At the transition-state theory on optB88-vdW//r2SCAN+rVV10 level, the reaction C2H3O2* → C2H3O* + O* at a full inhibitor layer of acetic acid (bound by AcOH → C2H3O2* + ½ H2; 6.8 per nm²) on clean Co(0001) (1.47 nm² cell) (remark: r2SCAN+rVV10 missed its lab check on layers' densities and losses; faster ways of decomposing weren't searched; other bonds change too; the product can fall back, so it assumes a further step that takes 1 s; the products may lie far above their lowest places; with estimated vibrations) shows a log10(net TOF / s⁻¹) at 150 °C, without competing reactions of -11.3, a log10(net TOF / s⁻¹) at 250 °C, without competing reactions of -9.2, a log10(net TOF / s⁻¹) at 350 °C, without competing reactions of -7.7 and a log10(net TOF / s⁻¹) at 450 °C, without competing reactions of -6.7.
At the transition-state theory on optB88-vdW//r2SCAN+rVV10 level, the reaction Mn(iPr-amd)2 → Mn(iPr-amd)* + iPr-amd* (Mn(iPr-amd)2 = bis(N,N'-diisopropylacetamidinato)manganese) on clean Cu(111) (1.48 nm² cell, gas at 10 Pa) (remark: r2SCAN+rVV10 missed its lab check on sticking probabilities; crowded by its periodic images; from a constrained structure, not a true saddle; the adsorbed molecule has a nearly broken bond; the product can fall back, so it assumes a further step that takes 1 s; with estimated vibrations) shows a log10(net TOF / s⁻¹) at 150 °C, without competing reactions of 3.0, a log10(net TOF / s⁻¹) at 250 °C, without competing reactions of 2.8, a log10(net TOF / s⁻¹) at 350 °C, without competing reactions of 1.4 and a log10(net TOF / s⁻¹) at 450 °C, without competing reactions of -1.0.
According to r2SCAN+rVV10, tricarbonyl(trimethylenemethane)ruthenium adsorbed on a full inhibitor layer of iodoethane (bound by EtI → C2H5* + I*; 1.7 per nm²), less one molecule per cell, on pristine TiN(100) (1.78 nm² cell) (remark: a better pose may have been missed; its electronic state is in doubt) has a shortest distance from the molecule's O to the surface's Ti of 2.45 Å, a precursor Ru height above the top non-hydrogen atom of the undisturbed layer of 0.8 Å and a Q_Bader(adsorbate) of -0.09 e.
According to transition-state theory on r2SCAN+rVV10, the reaction O-H* + Cu(hfac)2 → O-Cu(hfac)* + Hhfac (Cu(hfac)2 = bis(hexafluoroacetylacetonato)copper) at a full inhibitor layer of (dimethylamino)trimethylsilane (bound by SiMe3(NMe2) + H* → SiC3H9* + C2H7N; 0.7 per nm²) on methylated amorphous SiO2 as a model for SiOCH, with 2.8 Si–CH3 nm⁻² and 1.4 OH nm⁻² (1.45 nm² cell, gas at 10 Pa) (remark: not checked against measurements; crowded by its periodic images; no saddle was found; one patch of a glass that a learned potential made; the products lie above the transition state; the slab may have a lower form; with estimated vibrations) has a log10(net TOF / s⁻¹) at 150 °C, without competing reactions of -9.9, a log10(net TOF / s⁻¹) at 250 °C, without competing reactions of -7.5 and a log10(net TOF / s⁻¹) at 350 °C, without competing reactions of -5.8.